DFT results

According to PBEsol on HSE06 geometries, Hf on Al's site next to Mg on Al's site in θ-Al2O3 (space group C2/m) (charge -1, spin 1/2, on the Al site with 6 O at a mean 1.93 Å and the Al site with 6 O at a mean 1.93 Å, about C1 symmetry, nucleus: Al with 4 O at 1.75 to 1.79 Å, 3.0 Å from the atom with the most spin) (remark: the isotropic part lacks core polarization) has an isotropic component of the aluminum-27 hyperfine interaction of 35.9 MHz and a ²⁷Al anisotropic hyperfine constant b (A∥ = a + 2b) of 5.99 MHz.